First-principles data

## ZnRh4Sc2Y (R-3m, #166)
DFT-r2SCAN results
worst-axis ρ0λ: 17.9 ×10⁻¹⁶ Ω m²

## CrCsP2TeS6 (C2, #5)
DFT-HSE06 results
calculated Eg: 2.6 eV

## Mn2RhSi (I-4m2)
DFT-r2SCAN results
mean atomic volume: 13 Å3/atom

## Bi3LaBa4O12 (Im-3m, #229)
DFT-r2SCAN results
L* value: 49
redness (a*): -4
b* coordinate in CIELAB colour space: 1
C*ab: 4

## BaLiClF2 (Cmcm, #63)
DFT-r2SCAN results
electron m* (∥ a): 0.49 m_e
electron mass parallel to the c-axis: 0.67 m_e
me*[010]: 0.68 m_e

## Fe3Y2Si (P6_3/mmc, #194)
DFT-r2SCAN results
heat of formation: -0.3 eV atom⁻¹

## Sc4O (Pm-3m, #221)
DFT-r2SCAN results
free-carrier plasma frequency: 2.79 eV
RMS Fermi velocity: 3.08 ×10⁵ m/s
interconnect figure of merit ρλ: 20.3 ×10⁻¹⁶ Ω m²
spin polarisation of the current: 23 %

## NiO2H2 (Cm, #8)
r2SCAN+U results
electron eff. mass (11° off the (100) normal): 0.49 m_e
effective mass of electrons at an angle of 11° to the crystallographic c axis: 0.51 m_e
me*[010]: 0.54 m_e

## AgMgF6 (P-31c)
DFT-r2SCAN results
Pugh's ductility index (B/G): 1.67
compressional wave velocity: 4.41 km/s
shear-wave speed cs: 2.54 km/s
Debye velocity: 2.82 km/s
Debye temp.: 365 K
minimum lattice contribution to the thermal conductivity: 1.0 W m-1 K-1

## SnSb2Te3 (P-3m1)
r2SCAN+rVV10 results
N(EF) with SOC: 0.49 per eV per atom

## TlPdHo (P-62m, #189)
DFT-r2SCAN results
L* value: 78
redness (a*): -4
b* coordinate in CIELAB colour space: 7
C*ab: 8

## TaInO3 (C2/m, #12)
DFT-HSE06 results
calculated minimum direct band gap: 2.49 eV
calculated band gap with SOC: 2.41 eV
calculated spin-orbit-corrected direct band-gap energy: 2.47 eV